First-principles data

As3Sb (space group Pm), external pressure of 2 GPa
functional: LDA
lowest optical phonon frequency at Γ (imaginary shown as negative): 63.91 cm^-1

Mg2Cd2SiGeO8 (space group Imm2)
functional: MACE-MPA-0 (machine-learned potential)
lowest optical phonon frequency at Γ (imaginary shown as negative): 80.77 cm^-1

aluminum sulfide (Al2S3) (space group R-3c), under biaxial strain of +3% in the (0001) plane
functional: PBE
lowest optical phonon frequency at Γ (imaginary shown as negative): 160.8 cm^-1
average high-frequency dielectric constant: 7.339

half-Heusler MgCuSb, (001) plane strained biaxially by +1.5%, remaining dimensions unchanged
functional: PBEsol
lowest optical phonon frequency at Γ (imaginary shown as negative): 154.9 cm^-1

half-Heusler MgAuSn (space group F-43m), external pressure of 1.5 GPa
functional: PET-MAD-S 1.6 (machine-learned potential)
lowest optical phonon frequency at Γ (imaginary shown as negative): 137.6 cm^-1

Ga2AlAs3 (space group P3m1)
functional: PBE
lowest optical phonon frequency at Γ (imaginary shown as negative): 55.29 cm^-1

Zn3SSeTe (space group P3m1)
functional: PBE
lowest optical phonon frequency at Γ (imaginary shown as negative): 38.37 cm^-1

NaAuTe (space group P6_3/mmc), uniaxial strain ε = -0.5% along [0001]
functional: MACE-MPA-0 (machine-learned potential)
lowest optical phonon frequency at Γ (imaginary shown as negative): 14.88 cm^-1

HgZn3S3Te (space group Cm)
functional: Stillinger-Weber (force field)
lowest optical phonon frequency at Γ (imaginary shown as negative): 61.28 cm^-1

indium monosulfide (InS) (space group P-6m2), under biaxial strain of -1.5% in the (0001) plane
functional: PBE+D3(BJ)
lowest optical phonon frequency at Γ (imaginary shown as negative): 22.43 cm^-1

WMoSe4 (space group P-6m2)
functional: PBE+D3(BJ)
lowest optical phonon frequency at Γ (imaginary shown as negative): 28.46 cm^-1

tetragonal barium titanate (space group P4mm)
functional: PBEsol
lowest optical phonon frequency at Γ (imaginary shown as negative): -117.3 cm^-1
average high-frequency dielectric constant: 6.207
directionally averaged long-wavelength refractive index: 2.491
optical birefringence (extraordinary minus ordinary): -0.160
experiment: electronic permittivity = 5.76 (approximate, square of visible refractive index 2.4), refractive index = 2.4 (average), size of the birefringence = 0.064 (single crystal, at 600 nm)

YScN2 (space group P4/mmm), +1.6% uniaxial strain along [110], other dimensions held
functional: PBE
lowest optical phonon frequency at Γ (imaginary shown as negative): -198.1 cm^-1

ordered InTe0.375Se0.25S0.375 (space group P4mm)
functional: SevenNet-0 (machine-learned potential)
lowest optical phonon frequency at Γ (imaginary shown as negative): -68.85 cm^-1

CaInAs (space group P-62m)
functional: PET-OMAD-S (machine-learned potential)
lowest optical phonon frequency at Γ (imaginary shown as negative): -59.04 cm^-1

Ti3Se2O4 (space group C2)
functional: MACE-MPA-0 (machine-learned potential)
lowest optical phonon frequency at Γ (imaginary shown as negative): -27.46 cm^-1